Computed values

single N atom inserted into amorphous Ta4N5, mean over cells, at the highest saddle of the easiest endless path by r2SCAN (remark: a learned potential made the glass) -> distance from N to the nearest host atom 1.58 Å, coordination number of N 4